{"compound": "gas-phase ligand-exchange TS for SiH3I + AlH3 → SiH4 + AlH2I", "system": "on the singlet potential energy surface", "method": "ωB97X-D3(BJ)", "Al···I separation in the nascent bond [Å]": 2.60, "Mayer's bond order for the nascent aluminum-iodine bond": 0.67}